DFT results

* CsPbI3 in P4/mbm: DFT (PBEsol) transverse sound velocity v$_t$ of the polycrystalline aggregate 1.119 km s⁻¹, Debye characteristic temperature from elastic data 103.5 K